formula; space group; case; theory; result
zinc-blende GaAs; F-43m; Ir substituting for Ga; DD-RSH-CAM; "shortest Ir–As bond length, q = -1 2.36 Å; Ir off-site displacement, q = -1 0.19 Å; shortest Ir–As bond length, q = -2 2.35 Å; Ir off-site displacement, q = -2 0.24 Å"
zinc-blende InAs; -; Ir substituting for In; r2SCAN+rVV10; "shortest Ir–As bond length, q = +2 2.39 Å; Ir off-site displacement, q = +2 0.06 Å; shortest Ir–As bond length, q = +1 2.39 Å; Ir off-site displacement, q = +1 0.02 Å"